Calculated properties

## HfZrO4 (HZO) in P21/c, No. 14
DFT-r2SCAN results
phonon free energy at 50 K: 65 meV/atom
phonon free energy at 100 K: 63 meV/atom
phonon free energy at 200 K: 54 meV/atom
phonon free energy at 298 K: 38 meV/atom
phonon free energy at 600 K: -49 meV/atom
phonon free energy at 1000 K: -221 meV/atom

## B27 hafnium monoboride
DFT-r2SCAN results
phonon free energy at 50 K: 62 meV/atom
phonon free energy at 100 K: 60 meV/atom
phonon free energy at 200 K: 49 meV/atom
phonon free energy at 298 K: 31 meV/atom
phonon free energy at 600 K: -63 meV/atom
phonon free energy at 1000 K: -243 meV/atom

## La2GaSbO7 in Imma
DFT-r2SCAN results
phonon free energy at 50 K: 61 meV/atom
phonon free energy at 100 K: 59 meV/atom
phonon free energy at 200 K: 49 meV/atom
phonon free energy at 298 K: 32 meV/atom
phonon free energy at 600 K: -60 meV/atom
phonon free energy at 1000 K: -237 meV/atom

## Ba5TeS4 in C2/m, No. 12
r2SCAN+rVV10 results
phonon free energy at 50 K: 21 meV/atom
phonon free energy at 100 K: 15 meV/atom
phonon free energy at 200 K: -11 meV/atom
phonon free energy at 298 K: -48 meV/atom
phonon free energy at 600 K: -207 meV/atom
phonon free energy at 1000 K: -478 meV/atom

## Ca2ThSi8O20 in I422, No. 97
DFT-r2SCAN results
phonon free energy at 50 K: 93 meV/atom
phonon free energy at 100 K: 91 meV/atom
phonon free energy at 200 K: 84 meV/atom
phonon free energy at 298 K: 70 meV/atom
phonon free energy at 600 K: -3 meV/atom
phonon free energy at 1000 K: -151 meV/atom

## MgZr2O5 in Cmcm, No. 63
DFT-r2SCAN results
phonon free energy at 50 K: 68 meV/atom
phonon free energy at 100 K: 67 meV/atom
phonon free energy at 200 K: 59 meV/atom
phonon free energy at 298 K: 44 meV/atom
phonon free energy at 600 K: -37 meV/atom
phonon free energy at 1000 K: -201 meV/atom

## Rb10SrSn12 in I-43m
DFT-r2SCAN results
phonon free energy at 50 K: 12 meV/atom
phonon free energy at 100 K: 2 meV/atom
phonon free energy at 200 K: -35 meV/atom
phonon free energy at 298 K: -83 meV/atom
phonon free energy at 600 K: -276 meV/atom
phonon free energy at 1000 K: -593 meV/atom

## Rb2KHoF6 in P21/c, No. 14
DFT-r2SCAN results
phonon free energy at 50 K: 32 meV/atom
phonon free energy at 100 K: 27 meV/atom
phonon free energy at 200 K: 5 meV/atom
phonon free energy at 298 K: -28 meV/atom
phonon free energy at 600 K: -170 meV/atom
phonon free energy at 1000 K: -418 meV/atom

## Ca2NiTe4O10Cl2 in P-1, No. 2
r2SCAN+U results
phonon free energy at 50 K: 57 meV/atom
phonon free energy at 100 K: 54 meV/atom
phonon free energy at 200 K: 41 meV/atom
phonon free energy at 298 K: 20 meV/atom
phonon free energy at 600 K: -84 meV/atom
phonon free energy at 1000 K: -277 meV/atom

## BaBe2Si2O7 in Pmn21, No. 31
DFT-r2SCAN results
phonon free energy at 50 K: 98 meV/atom
phonon free energy at 100 K: 96 meV/atom
phonon free energy at 200 K: 90 meV/atom
phonon free energy at 298 K: 78 meV/atom
phonon free energy at 600 K: 13 meV/atom
phonon free energy at 1000 K: -125 meV/atom

## BiCuSnS4 in Imma, No. 74
DFT-r2SCAN results
phonon free energy at 50 K: 31 meV/atom
phonon free energy at 100 K: 26 meV/atom
phonon free energy at 200 K: 6 meV/atom
phonon free energy at 298 K: -25 meV/atom
phonon free energy at 600 K: -163 meV/atom
phonon free energy at 1000 K: -405 meV/atom

## Mn2FeF6 in P42/mnm
r2SCAN+U results
phonon free energy at 50 K: 45 meV/atom
phonon free energy at 100 K: 43 meV/atom
phonon free energy at 200 K: 30 meV/atom
phonon free energy at 298 K: 8 meV/atom
phonon free energy at 600 K: -101 meV/atom
phonon free energy at 1000 K: -303 meV/atom

## RbNbOBr4 in C2
r2SCAN+rVV10 results
phonon free energy at 50 K: 29 meV/atom
phonon free energy at 100 K: 23 meV/atom
phonon free energy at 200 K: -3 meV/atom
phonon free energy at 298 K: -40 meV/atom
phonon free energy at 600 K: -195 meV/atom
phonon free energy at 1000 K: -459 meV/atom

## ScBe5 in P6/mmm, No. 191
DFT-r2SCAN results
phonon free energy at 50 K: 83 meV/atom
phonon free energy at 100 K: 83 meV/atom
phonon free energy at 200 K: 79 meV/atom
phonon free energy at 298 K: 69 meV/atom
phonon free energy at 600 K: 8 meV/atom
phonon free energy at 1000 K: -128 meV/atom

## ZnAlPSe in R3m, No. 160
DFT-r2SCAN results
phonon free energy at 50 K: 42 meV/atom
phonon free energy at 100 K: 40 meV/atom
phonon free energy at 200 K: 25 meV/atom
phonon free energy at 298 K: 0.0 meV/atom
phonon free energy at 600 K: -116 meV/atom
phonon free energy at 1000 K: -327 meV/atom

## BaMgVF6 in P-31c, No. 163
r2SCAN+U results
phonon free energy at 50 K: 48 meV/atom
phonon free energy at 100 K: 45 meV/atom
phonon free energy at 200 K: 31 meV/atom
phonon free energy at 298 K: 8 meV/atom
phonon free energy at 600 K: -101 meV/atom
phonon free energy at 1000 K: -304 meV/atom